Calculated properties

Crystal & Symmetry & Case & Theory & Result \\
\hline
Pt2GeSi & Pmc21 & -0.8% uniaxial strain along [100] & DFT (PBEsol) & electronic DOS in a window of about ±0.2 eV centered on the Fermi energy 0.233 states/eV per atom; strain energy 0.454 meV atom⁻¹; stress along the uniaxial loading direction (positive for tension) -1.048 GPa \\
Co$_3$Ag intermetallic & Pmmm & at the lattice parameters of Co$_3$Pd & DFT (PBEsol) & electronic DOS in a window of about ±0.2 eV centered on the Fermi energy 1.062 states/eV per atom; average v$_F$ 2.847 10⁵ m/s; spin polarization near E$_F$ -72.85 %; largest local spin magnetic moment μ$_{spin}$ 1.654 μB \\
HfTi3TaN5 & R3m & - & DFT (PBEsol) & electronic DOS in a window of about ±0.2 eV centered on the Fermi energy 0.381 states/eV per atom \\
LaZr$_3$Si$_4$ (lanthanum zirconium silicide) & Pm & - & TPSS & electronic DOS in a window of about ±0.2 eV centered on the Fermi energy 0.436 states/eV per atom \\